formula; system; theory; remark; result
an O vacancy near the interface of amorphous Al2O3 on amorphous InGaZnO4; 1.2 Å into the amorphous Al2O3 from interface 1, at a site bonded to 2 Al + 1 Ga; DFT (r2SCAN); "one site in one model; one charge is only metastable; includes a wider rearrangement of the stack; not converged with the cell's size; a lower structure may be missing; the same calculation in HSE06 missed its lab check"; "transition level above valence band of amorphous InGaZnO4 (+2/+1) 3.09 eV; transition level above valence band of amorphous InGaZnO4 (+2/0) 2.30 eV"
an O vacancy with 2 N in place of 2 O beside it near the interface of amorphous SiO2 on amorphous InGaZnO4 (model 2); 1.3 Å into the amorphous InGaZnO4 from interface 2; TASK; "one site in one model; a metastable level in HSE06; the glass itself may hold the carrier; a nearby site is lower; a lower state of another sort isn't counted; the defect moves or rebonds away from this site; includes a wider rearrangement of the stack; an unsure charge correction; the same calculation in HSE06 missed its lab check"; transition level above valence band of amorphous InGaZnO4 (+3/+2) 0.75 eV